{"compound": "Y6AgGe2S14", "space_group": "P1", "method": "DFT (r2SCAN)", "effective mass of electrons at an angle of 7° to [110] [m₀]": 12, "effective mass of electrons at an angle of 11° to [10−1] [m₀]": 14, "effective mass of electrons at an angle of 12° to [1−11] [m₀]": 30}
{"compound": "CsYBe2F8", "space_group": "R32, rhombohedral", "method": "DFT (r2SCAN)", "me* (∥ ab) [m₀]": 0.74, "electron m* (∥ c) [m₀]": 0.71}
{"compound": "In2Ti2O7", "space_group": "C2/m, monoclinic", "method": "DFT (r2SCAN)", "conduction-band effective mass at 27° from the a axis [m₀]": 0.83, "conduction-band effective mass at 27° from the normal to the (001) plane [m₀]": 1.6, "electron effective mass along b [m₀]": 5.5}
{"compound": "KAg2IrCl6", "space_group": "R-3", "method": "r2SCAN+rVV10", "me* (∥ ab) [m₀]": 6.8, "electron m* (∥ c) [m₀]": 6.5}
{"compound": "LaSbO3", "space_group": "P21/m, monoclinic", "method": "r2SCAN+rVV10", "electron effective mass along b [m₀]": 0.77, "me* at 12° from the (100) plane normal [m₀]": 1.1, "electron effective mass me* at 12° from c [m₀]": 4.7}
{"compound": "barium calcium tungstate", "space_group": "I4/m, tetragonal", "method": "DFT (r2SCAN)", "me* (∥ ab) [m₀]": 1.0, "electron m* (∥ c) [m₀]": 0.71}
{"compound": "Rb2CuBrCl3", "space_group": "Aea2", "method": "r2SCAN+rVV10", "electron effective mass along b [m₀]": 2.7, "effective electron mass in the a direction [m₀]": 2.7}
{"compound": "gadolinium niobate", "space_group": "P2/c, monoclinic", "method": "DFT (r2SCAN)", "conduction-band effective mass at 36° from the a axis [m₀]": 1.6, "conduction-band effective mass at 36° from the normal to the (001) plane [m₀]": 3.0, "electron effective mass along b [m₀]": 3.1}
{"compound": "BiSiTe3", "space_group": "R-3, rhombohedral", "method": "r2SCAN+rVV10", "me* (∥ ab) [m₀]": 0.13, "electron m* (∥ c) [m₀]": 0.50}
{"compound": "K2CdBr4", "space_group": "P21", "method": "r2SCAN+rVV10", "electron effective mass along b [m₀]": 0.43, "electron effective mass me* at 8° from c [m₀]": 0.45, "me* at 8° from the (100) plane normal [m₀]": 0.51}
{"compound": "C9H10N2OS", "space_group": "P21", "method": "r2SCAN+rVV10", "electron effective mass along b [m₀]": 1.4, "conduction-band effective mass at 5° from the a axis [m₀]": 11}
{"compound": "C10H12O4", "space_group": "P21/c", "method": "r2SCAN+rVV10", "electron effective mass along b [m₀]": 16}
{"compound": "Bi2ZnFeO6", "space_group": "R3, rhombohedral", "method": "r2SCAN+U", "me* (∥ ab) [m₀]": 3.8, "electron m* (∥ c) [m₀]": 5.9}
{"compound": "Mn2SnF6", "space_group": "C2/m, monoclinic", "method": "r2SCAN+U", "electron effective mass along b [m₀]": 0.64, "conduction-band effective mass at 3° from the a axis [m₀]": 1.3, "conduction-band effective mass at 3° from the normal to the (001) plane [m₀]": 10}
{"compound": "FrAuCl4", "space_group": "C2/c, monoclinic", "method": "r2SCAN+rVV10", "effective electron mass in the a direction [m₀]": 1.0, "electron effective mass along b [m₀]": 3.9, "me* (⊥ ab) [m₀]": 27}
{"compound": "Li2ZrTiRh2Sn2", "space_group": "P-4m2, tetragonal", "method": "DFT (r2SCAN)", "me* (∥ ab) [m₀]": 2.5, "electron m* (∥ c) [m₀]": 1.8}
{"compound": "NaCrW2O8", "space_group": "P2/c", "method": "r2SCAN+U", "electron m* (∥ c) [m₀]": 1.5, "electron effective mass along b [m₀]": 2.2}
{"compound": "YUO4", "space_group": "R-3m, rhombohedral", "method": "r2SCAN+U", "me* (∥ ab) [m₀]": 8.5}
{"compound": "La3Ti3O8Se2", "space_group": "P21/m, monoclinic", "method": "r2SCAN+U", "electron effective mass along b [m₀]": 1.5, "conduction-band effective mass at 20° from the normal to the (001) plane [m₀]": 4.8, "conduction-band effective mass at 20° from the a axis [m₀]": 7.2}
{"compound": "NaAlNpO5", "space_group": "C2/c, monoclinic", "method": "DFT (r2SCAN)", "electron effective mass me* at 2° from c [m₀]": 1.7, "electron effective mass along b [m₀]": 16, "me* at 2° from the (100) plane normal [m₀]": 25}
{"compound": "Sn3S2Br2", "space_group": "C2/m", "method": "r2SCAN+rVV10", "electron effective mass me* at 5° from c [m₀]": 0.20, "electron effective mass along b [m₀]": 0.23, "me* at 5° from the (100) plane normal [m₀]": 0.47}
{"compound": "defect chalcopyrite cadmium indium telluride", "lab value": "electron mass = 0.15 m_e (approximate, thermoelectric power), electron mass = 0.15 m_e (approximate, nearly independent of composition across the CdIn2Se4-CdIn2Te4 alloys, thermoelectric power)", "method": "r2SCAN+rVV10", "me* (∥ ab) [m₀]": 0.13, "electron m* (∥ c) [m₀]": 0.19}
{"compound": "KAgMgF4", "space_group": "I4mm, tetragonal", "method": "DFT (r2SCAN)", "me* (∥ ab) [m₀]": 0.60, "electron m* (∥ c) [m₀]": 0.72}
{"compound": "CsTlSO4", "space_group": "Cmcm", "method": "DFT (r2SCAN)", "electron m* (∥ c) [m₀]": 0.34, "effective electron mass in the a direction [m₀]": 0.79, "electron effective mass along b [m₀]": 1.1}
{"compound": "Rb2MnSbF6", "space_group": "I4/mmm, tetragonal", "method": "r2SCAN+U", "me* (∥ ab) [m₀]": 9.0, "electron m* (∥ c) [m₀]": 14}
{"compound": "Rb4I2BrCl", "space_group": "P2/m, monoclinic", "method": "r2SCAN+rVV10", "me* (⊥ ab) [m₀]": 0.36, "effective electron mass in the a direction [m₀]": 0.39, "electron effective mass along b [m₀]": 0.39}
{"compound": "AgScSe2", "space_group": "Cm", "method": "DFT (r2SCAN)", "electron effective mass along b [m₀]": 1.3, "conduction-band effective mass at 9° from the normal to the (001) plane [m₀]": 1.3, "conduction-band effective mass at 9° from the a axis [m₀]": 1.9}
{"compound": "C10H17NO5S", "space_group": "C2, monoclinic", "method": "r2SCAN+rVV10", "electron effective mass along b [m₀]": 2.1, "electron m* (∥ c) [m₀]": 2.5}
{"compound": "PaO2I", "space_group": "Cmcm, orthorhombic", "method": "r2SCAN+rVV10", "electron m* (∥ c) [m₀]": 8.7, "effective electron mass in the a direction [m₀]": 13}
{"compound": "AgAsSe3F6", "space_group": "C2/m, monoclinic", "method": "r2SCAN+rVV10", "me* at 41° from the (100) plane normal [m₀]": 1.3, "electron effective mass along b [m₀]": 1.3, "electron effective mass me* at 41° from c [m₀]": 2.7}
{"compound": "CuAs3O8", "space_group": "C2/m", "method": "DFT (r2SCAN)", "electron effective mass along b [m₀]": 0.54, "me* at 13° from the (100) plane normal [m₀]": 0.80, "electron effective mass me* at 13° from c [m₀]": 1.1}
{"compound": "Cs3La2SmS6", "space_group": "C2/m", "method": "r2SCAN+rVV10", "electron effective mass along b [m₀]": 0.53, "conduction-band effective mass at 4° from the a axis [m₀]": 0.54, "conduction-band effective mass at 4° from the normal to the (001) plane [m₀]": 0.61}